Simulation summary

## intermetallic Ta2MnFeRu4 in I4/mmm, No. 139
PBEsol results
remark: doubtful: the cell and its end members may not have kept one structure
ΔH_mix relative to TaMnRu2 (P4/mmm) and TaFeRu2 (P4/mmm): 21.08 meV per atom